- C6H22Br4N2Sn in P-1, triclinic: PET-MAD-S 1.6+D3(BJ) (machine-learned potential) volume 11.3 Å³ per atom